[r2SCAN with HSE06 band edges] wurtzite AlN (P63mc), Fe on Al's site (remark: this method missed its lab check): highest stable charge q = 2 e, lowest stable net charge = -1 e
[HSE06 hybrid DFT] 2H-WSe2 (P63/mmc), Er_W center (remark: not checked against measurements): highest stable charge q = 0.00 e
[DD-RSH-CAM] zinc-blende SiC, Cr_Si center (remark: a charge may not be stable; this method missed its lab check): highest stable charge q = 0.00 e, lowest stable net charge = -1 e
[r2SCAN with HSE06 band edges] corundum-type Ga2O3, Gd_Ga center: highest stable charge q = 1 e, lowest stable net charge = 0.00 e
[HSE06 hybrid DFT] cubic Sc2O3 (Ia-3), C_i center (remark: a further charge may be stable; a lower state may be missing; this method missed its lab check): highest stable charge q = 4 e, lowest stable net charge = 0.00 e
[r2SCAN with HSE06 band edges] zinc-blende GaAs (F-43m), Pd_Ga center (remark: a lower state may be missing; a further charge may be stable): highest stable charge q = 0.00 e
[r2SCAN with HSE06 band edges] HfZrO4 (Cmmm), S on O's site, on the 4j site with 2 Hf + 1 Zr neighbours at a mean 2.10 Å (remark: a further charge may be stable): highest stable charge q = 6 e, lowest stable net charge = 0.00 e
[HSE06 hybrid DFT] GeAsSe (Pnna), interstitial Al (remark: a lower state may be missing; a further charge may be stable; this method missed its lab check): highest stable charge q = 3 e, lowest stable net charge = -1 e
[DD-RSH-CAM] ferroelectric orthorhombic HfO2, Na_Hf center (remark: a further charge may be stable): highest stable charge q = 1 e, lowest stable net charge = -3 e
[DD-RSH-CAM] C40 MoSi2, P_Si center (remark: a further charge may be stable; this method missed its lab check): highest stable charge q = 1 e, lowest stable net charge = 0.00 e
[DD-RSH-CAM] zinc-blende AlP, Co_i center (remark: a lower state may be missing; a further charge may be stable; this method missed its lab check): highest stable charge q = 2 e, lowest stable net charge = 0.00 e
[DD-RSH-CAM] GeSi3 (P-4m2), N on Ge's site, an ordered alloy (remark: this method missed its lab check): highest stable charge q = 1 e, lowest stable net charge = -1 e
[DD-RSH-CAM] ZnTe (F-43m), interstitial Na (remark: a lower state may be missing; this method missed its lab check): highest stable charge q = 1 e, lowest stable net charge = 0.00 e
[r2SCAN+rVV10 with HSE06 band edges] zinc-blende InP (F-43m), interstitial Li (remark: a lower state may be missing): highest stable charge q = 1 e, lowest stable net charge = 0.00 e
[DD-RSH-CAM] wurtzite CdS, Ta_Cd center (remark: a further charge may be stable): highest stable charge q = 3 e, lowest stable net charge = 0.00 e
[HSE06 hybrid DFT] α-Al2O3, Ru_Al center (remark: a further charge may be stable): highest stable charge q = 2 e, lowest stable net charge = -5 e